DFT results

clean (100)-oriented TiN surface, O atom (bonded to 2 O) of intact adsorbed O3, coverage 0.86 per nm²
functional: r2SCAN+rVV10
remark: at best metastable, as a reacted form is lower
bond length O-O: 1.43 Å
height above the adsorbate-free surface's top heavy atom: 2.6 Å

monoclinic hafnia [No. 14], Sn–O complex (Sn_Hf–O_i), charge +2, C1 symmetry
functional: PBEsol at r2SCAN's lattice
bond length O-O (the shortest at the defect): 1.419 Å

α-quartz silica [No. 154], Hf–O complex (Hf_Si–O_i), charge 0, C1 symmetry
functional: HSE06 at r2SCAN's lattice
bond length O-O (at the defect): 1.483 Å

zincite (zinc oxide), O interstitial (O_i), charge 0, C1 but nearly Cs symmetry
functional: PBEsol at r2SCAN's lattice
bond length O-O (at the defect): 1.460 Å

monoclinic gallium(III) oxide, O interstitial (O_i), charge +1, at a 3-fold site of O, C1 symmetry
functional: RPBE at r2SCAN's lattice
bond length O-O (at the defect): 1.353 Å

clean (110)-oriented NiAl surface, O atom (bonded to O, and to Al and Ni of the surface; one of 2 alike) of intact adsorbed O3, coverage 1.08 per nm²
functional: r2SCAN+rVV10
remark: at best metastable, as a reacted form is lower
bond length O-O: 1.47 Å
bond length O-Al (to the surface): 1.87 Å
bond length O-Ni (to the surface): 1.97 Å
height above the adsorbate-free surface's top heavy atom: 1.3 Å

HfZrO4 (HZO) [No. 7], Ta–O complex (Ta_Hf–O_i), polar orthorhombic phase, Hf and Zr in alternate (001) planes, charge +1, at a 3-fold site of O, C1 symmetry
functional: RPBE at r2SCAN's lattice
bond length O-O (at the defect): 1.457 Å

bixbyite In2O3 [Ia-3], interstitial O, charge +1, C1 symmetry
functional: PBEsol at r2SCAN's lattice
bond length O-O (at the defect): 1.376 Å

β-Si3N4(0001) slab terminated by 6.0 NH2 and 6.0 NH per square nanometer of surface, O atom (in O2; bonded to O, and to Si of the surface; accepting an H bond from N) of reacted O3 (split into O2 (on Si) and H2NO (with NH2 from the slab, with no bond to the surface)), coverage 0.67 per nm²
functional: r2SCAN+rVV10
remark: other products may be lower
bond length O-O: 1.39 Å
bond length O-Si (to the surface): 1.72 Å
hydrogen-bond length from H to its acceptor (accepted from N): 2.25 Å
height above the adsorbate-free surface's top heavy atom: -0.1 Å

InGaZnO4 (IGZO) [No. 10], W–O complex (W_In–O_i), Ga and Zn ordered in rows, charge +3, C1 symmetry
functional: HSE06 at r2SCAN's lattice
remark: further local modes may be missing
bond length O-O (at the defect): 1.403 Å

1 ML H(fcc)/Ru(0001), O atom (bonded to O, and to Ru of the surface; one of 2 alike) of intact adsorbed O3, coverage 0.99 per nm²
functional: r2SCAN+rVV10
remark: at best metastable, as a reacted form is lower; a bond of the surface opens
bond length O-O: 1.42 Å
bond length O-Ru (to the surface): 2.02 Å
height above the adsorbate-free surface's top heavy atom: 2.0 Å

Si0.5Ge0.5(100)(2×1) surface with one hydrogen atom bonded to each end of every dimer, O atom (in O2; bonded to O, and to Si of the surface; one of 2 alike) of reacted O2 (inserted into a surface Si-Si bond), coverage 0.82 per nm²
functional: r2SCAN+rVV10
remark: one random arrangement of the alloy; other products may be lower
bond length O-O: 1.49 Å
bond length O-Si (to the surface): 1.68 Å
height above the adsorbate-free surface's top heavy atom: 0.9 Å

α-aluminum oxide [No. 167], La–O complex (La_Al–O_i), charge +1, C1 symmetry
functional: PBEsol at r2SCAN's lattice
bond length O-O (at the defect): 1.371 Å

4H-SiC(0001) surface with one OH bonded to each topmost Si atom, O atom (bonded to O and Si of the surface) of reacted atomic O (turned into HO2 (with OH from the slab, on Si)), coverage 1.02 per nm²
functional: r2SCAN+rVV10
remark: an idealized termination; other products may be lower
bond length O-O (to the surface): 1.45 Å
bond length O-Si (to the surface): 1.68 Å
height above the adsorbate-free surface's top heavy atom: 0.0 Å

CoSi2(111) without adsorbates, its outer trilayer consisting of one Co plane between two Si planes, O atom (bonded to O, and to Si and Co of the surface; one of 2 alike) of intact adsorbed O3, coverage 0.91 per nm²
functional: r2SCAN+rVV10
remark: at best metastable, as a reacted form is lower
bond length O-O: 1.49 Å
bond length O-Si (to the surface): 1.77 Å
bond length O-Co (to the surface): 2.01 Å
height above the adsorbate-free surface's top heavy atom: 1.3 Å